r2SCAN on HSE06 geometries gives C on O's site next to Zr on Hf's site in monoclinic HfO2 (P21/c) (charge -1, spin 1/2, on the O site with 4 Hf at a mean 2.20 Å, about C1 symmetry, nucleus: Hf with 6 O at 2.08 to 2.24 Å and 1 C at 2.21 Å, 2.21 Å from the atom with the most spin) (remark: this charge is never the stable one; the isotropic part lacks core polarization) an isotropic hyperfine coupling constant of ¹⁷⁷Hf of -25.2 MHz and an axial part (A∥ − A_iso)/2 of the ¹⁷⁷Hf hyperfine tensor of -0.89 MHz.